{"formula": "In3GaP4", "sg": "P-43m", "xc": "PBE+D3(BJ)", "formation energy per atom [eV/atom]": -0.24}
{"formula": "RbCs₄I₃Br₂", "sg": "P4/mmm, no. 123", "xc": "PET-MAD-S 1.6+D3(BJ) (machine-learned potential)", "formation energy per atom [eV/atom]": -2.07}